[r2SCAN+rVV10 with HSE06 band edges] tetragonal CdMgSe2 in P-4m2, Se-site vacancy (V_Se) (remark: further charges may be stable): no-phonon line energy for hole trapping by the defect in charge state +1 = 1.62 eV, lattice reorganization energy λ (h⁺ capture, initial q = +1) = 1.20 eV, average phonon energy ⟨ħω⟩ for hole trapping at a defect of charge +1 = 13 meV, lower bound on the Huang–Rhys factor S for hole capture in charge state +1 = 95.6, crossing-point barrier for nonradiative multiphonon hole capture by the center in charge state +1 = 0.04 eV
[r²SCAN] tetragonal AgAu2Sc3 in P4/mmm, neutral Ag-site vacancy (V_Ag), in the silver-rich limit: formation energy before geometry optimization = 1.41 eV, total moment difference (final − initial) = 0.0 Bohr magnetons
[r²SCAN] spinel Cr4CuFeS8(1 1 0) slab, terminated by half a layer of Cr2S4, with CuFeCr2S4 beneath: on-site magnetic moment μ of the outermost Cr atoms = 2.60 Bohr magnetons, on-site magnetic moment μ of the outermost Fe atoms = 3.52 Bohr magnetons
[r2SCAN+rVV10 with HSE06 band edges] trigonal Cd2SSe in P3m1, S self-interstitial (S_i): (+1/0) level relative to the valence band maximum = 0.26 eV, (+1/0) level's depth below the conduction band minimum = 1.47 eV
[r²SCAN] La2MnIr3 in R-3m, (0001) surface, ending in half a plane of Mn over La: work function φ = 2.6 eV
[DD-RSH-CAM] trigonal barium zinc niobate in P-3m1, La atom occupying a Ba lattice site (La_Ba), crystallographic site 1a located at 0, 0, 0 (remark: further charges may be stable): (+1/0) level relative to the valence band maximum = 4.87 eV, (+1/0) level's depth below the conduction band minimum = 0.50 eV
[r2SCAN with HSE06 band edges] ferroelectric orthorhombic hafnium dioxide, C interstitial (C_i), growth conditions most conducive to defect formation: formation energy at the VBM for charge state +4 = -4.95 eV, formation energy at the VBM for charge state +3 = -2.29 eV, formation energy at the VBM for charge state +2 = -0.08 eV, formation energy at the VBM for charge state +1 = 2.98 eV, formation energy at the VBM for charge state 0 = 6.20 eV, formation energy at the VBM for charge state -1 = 9.82 eV
[r2SCAN+rVV10] tetragonal lutetium oxybromide(0 0 1) slab in P4/nmm, Br-terminated, with Lu beneath, from the bulk band edges: IP = 7.4 eV
[r²SCAN] α-aluminium oxide, Y atom occupying an Al lattice site complexed with an O-site vacancy (Y_Al–V_O) (remark: a lower state of Y_Al–v_O(+3) may be missing): binding energy of the complex for Y_Al (q = +1) + V_O (q = +2) ⇌ (Y_Al-V_O) (q = +3) (positive = bound) = 0.70 eV
[r2SCAN+rVV10] tetragonal Br5Sn2Tl(0 0 1) slab in I4/mcm, terminated by half a layer of Sn2Br, with 2 Br beneath, from the bulk band edges: IP = 5.9 eV
[HSE] hexagonal gallium(III) nitride, Ca atom occupying a Ga lattice site complexed with a Cd atom occupying a Ga lattice site (Ca_Ga–Cd_Ga): binding energy of the complex for Fermi level at the valence band maximum (positive = bound) = 0.26 eV, binding energy of the complex for Fermi level in the middle of the gap (positive = bound) = -0.50 eV, binding energy of the complex for Fermi level at the conduction band minimum (positive = bound) = -0.50 eV, binding energy of the complex for neutral defects (positive = bound) = 0.26 eV
[r²SCAN] SrVO2(PO4) in P21/c, (001) surface, ending in O over Sr, from the bulk band edges: electron affinity = 4.8 eV
[r²SCAN] D03 Fe3Ge(1 1 1) slab, terminated by half a layer of Ge, with Fe beneath: on-site magnetic moment μ of the outermost Fe atoms = 3.02 Bohr magnetons
[r2SCAN+U] V0.5Rh1.5O3 in R-3c, random substitutional alloy: avg. NN spacing (V–O) = 2.03 Å, avg. NN spacing (Rh–O) = 2.05 Å
[r2SCAN+rVV10 with HSE06 band edges] zinc-blende indium(III) arsenide in F-43m, Ir atom occupying an In lattice site (Ir_In): (+2/+1) level relative to the valence band maximum = 0.09 eV, (+2/+1) level's depth below the conduction band minimum = 0.34 eV, (+1/0) level relative to the valence band maximum = 0.41 eV, (+1/0) level's depth below the conduction band minimum = 0.02 eV
[r2SCAN with HSE06 band edges] wolframite-type magnesium tungsten oxide, Al atom occupying a Mg lattice site (Al_Mg) (remark: further charges may be stable): spectral width of the emission at T = 300 K (h⁺ capture, initial q = 0) = 0.67 eV
[r2SCAN with HSE06 band edges] monoclinic bismuth scandate, N atom occupying an O lattice site (N_O), Wyckoff site 8f, x = 0.16, y = 0.46, z = 0.37: free-to-bound emission linewidth at 300 K (electron capture in charge state 0) = 0.55 eV
[r²SCAN] 4H-silicon carbide, O atom occupying a C lattice site complexed with a H interstitial (O_C–H_i): metastable (+3/+2) level relative to the valence band maximum = 0.99 eV, metastable (+1/0) level relative to the valence band maximum = 2.44 eV, metastable (0/−1) level relative to the valence band maximum = 2.60 eV
[r2SCAN+U+rVV10] monoclinic Cl6CoHf in C2/c: absolute value of the spin moment μS at the Co site (SOC included) = 2.67 Bohr magnetons
[r2SCAN+rVV10 with HSE06 band edges] InAl3Sb4 in P-43m, Al on In's site, in the growth that favours it most: formation energy at the VBM for charge state 0 = -0.04 eV
[HSE] monoclinic F7RhSr2(1 0 -2) slab in P21/c, F-terminated, with 2 F, F and F beneath, from the bulk band edges: IP = 8.1 eV
[HSE] Ca2GeSiN4 in I-4, V on Ge's site: (+1/0) level relative to the valence band maximum = 2.50 eV, (+1/0) level's depth below the conduction band minimum = 2.51 eV, (0/−1) level relative to the valence band maximum = 3.15 eV, (0/−1) level's depth below the conduction band minimum = 1.85 eV, (−1/−2) level relative to the valence band maximum = 4.53 eV, (−1/−2) level's depth below the conduction band minimum = 0.48 eV
[r²SCAN] rhombohedral Fe6Ge4Li(01-12) slab in R-3m, terminated by half a layer of Li, with Fe beneath: surface energy per unit area = 1.3 J m⁻²
[r²SCAN] GaAl3As4 in P-43m, neutral As vacancy, As-rich: formation energy = 4.4 eV